1. ZrCoAs (zirconium cobalt arsenide) (Pnma, No. 62), (112) facet: r2SCAN work function Φ 3.96 eV